crystal & space group & method & remark & result \\
\hline
tetragonal Sn2Au2Sr & P4/nmm & r2SCAN & - & absorption of a small sphere in water (400 to 700 nm) 21 μm²/μm³; absorption of a small sphere in water (700 to 1350 nm) 6.3 μm²/μm³ \\
tetragonal Ga2CuPd4Sc & P4/mmm & r2SCAN & - & quadrupole coupling size (Pd) 84.6 MHz; highest NQR line (Pd) 22.9 MHz; field gradient Vzz (Cu) 0.61 ×10²¹ V/m²; field gradient's asymmetry (Cu) 0.00; quadrupole coupling size (Cu) 3.27 MHz; highest NQR line (Cu) 1.63 MHz \\
monoclinic Pt2CdNa2O6 & C2/m & r²SCAN with spin–orbit coupling & - & r2SCAN gap with the coupling 1.85 eV \\
tetragonal Pt4Ni3Ti & I4/mmm & r2SCAN & - & colour CIELAB (L*) 83; colour CIELAB (a*) 1; colour CIELAB (b*) -3; colour CIELAB (C*) 3 \\
orthorhombic Au3Ag2Ba & Cmcm & r2SCAN & - & field gradient Vzz (Ba) 5.74 ×10²¹ V/m²; field gradient's asymmetry (Ba) 0.66; quadrupole coupling size (Ba) 32.7 MHz; highest NQR line (Ba) 17.5 MHz; field gradient Vzz (Ag) -4.41 ×10²¹ V/m²; field gradient's asymmetry (Ag) 0.85 \\
orthorhombic In11Ni6Nd5 & Cmmm & r2SCAN & - & electrons per atom (filled shells, In 5p) 2.2; band centre from the Fermi level (filled shells, In 5p) -2.99 eV \\
trigonal Bi2AcLi2K & P-3m1 & r²SCAN+rVV10 & - & mean Bader basin volume (K) 23.6 Å³; mean Bader basin volume (Li) 4.5 Å³; mean Bader basin volume (Ac) 29.6 Å³; mean Bader basin volume (Bi) 62.7 Å³ \\
monoclinic Co4La2Sr2Ba4O15 & Cc & r²SCAN+U & - & hole mass (at 9° from [10−1]) 14 m_e; hole mass (along b) 22 m_e; hole mass (at 22° from the normal to the ab plane) 29 m_e \\
cubic InMgCaBa & F-43m & r2SCAN & - & electrons per atom (filled shells, Ba 5p) 6.0; band centre from the Fermi level (filled shells, Ba 5p) -13.71 eV; electrons per atom (filled shells, In 5s) 1.6; band centre from the Fermi level (filled shells, In 5s) -4.98 eV; electrons per atom (filled shells, In 5p) 3.5; band centre from the Fermi level (filled shells, In 5p) -1.01 eV \\
monoclinic Sn5As4Se & C2/m & r2SCAN & - & nearest neighbours (Sn–As) 2.86 Å; nearest neighbours (Sn–Se) 2.96 Å \\
orthorhombic Ni2Y3Ge2 & Immm & r2SCAN & - & states at the Fermi level 0.68 per eV per atom \\
tetragonal Np2SrK2O7 & I4/mmm & r2SCAN & - & nearest neighbours (Np–O) 1.96 Å; nearest neighbours (K–O) 2.65 Å; nearest neighbours (Sr–O) 2.85 Å \\
Ce2Co15Al2 & R-3m & r2SCAN & - & resistivity times mean free path along worst axis 20.0 ×10⁻¹⁶ Ω m²; spin polarisation of current 68 % \\
CaCu2Al3 & P6/mmm & r2SCAN & - & volume 16.9 Å³ per atom \\
trigonal Sn2RbCsSb2 & P3m1 & HSE06 & - & calculated least direct gap 0.65 eV; calculated band gap with spin-orbit coupling 0.49 eV; calculated least direct gap with spin-orbit coupling 0.53 eV \\
cubic ZnLu2O4 & Fd-3m & r2SCAN & - & field gradient's asymmetry (O) 0.00; quadrupole coupling size (O) 3.22 MHz; highest NQR line (O) 0.966 MHz \\
cubic ReMgPb2O6 & Fm-3m & r2SCAN & metallic, and in good metals electrons carry most of the heat & bulk over shear modulus 2.22; longitudinal sound speed 4.94 km/s; transverse sound speed 2.62 km/s; mean sound speed 2.93 km/s; Debye temperature 375 K; minimum lattice thermal conductivity 1.0 W/(m K) \\
orthorhombic Y4LaSb5 & Immm & r²SCAN+rVV10 & metallic, and in good metals electrons carry most of the heat & bulk over shear modulus 1.64; longitudinal sound speed 4.39 km/s; transverse sound speed 2.55 km/s; mean sound speed 2.82 km/s; Debye temperature 269 K; minimum lattice thermal conductivity 0.54 W/(m K) \\
orthorhombic InBa2 & Pnma & r2SCAN & - & mean Bader basin volume (Ba) 36.2 Å³; mean Bader basin volume (In) 61.6 Å³ \\
monoclinic Li15N8H9 & Pc & r2SCAN & - & volume 7.9 Å³ per atom \\
orthorhombic VMnNiS4 & Imma & r2SCAN & - & nearest neighbours (Ni–S) 2.18 Å; nearest neighbours (V–S) 2.40 Å; nearest neighbours (Mn–S) 2.41 Å \\
Sr2CdAsP & Cmc21 & r²SCAN+rVV10 & - & calculated band gap 1.17 eV \\
triclinic Mo6Fe4Mg3O24 & P-1 & r²SCAN+U & - & calculated least direct gap 1.53 eV \\
orthorhombic Pb3Pt2PdEu2La & Amm2 & r2SCAN & - & states at the Fermi level per eV per atom of its element (Pb 6s) 0.041; states at the Fermi level per eV per atom of its element (Pb 6p) 0.61 \\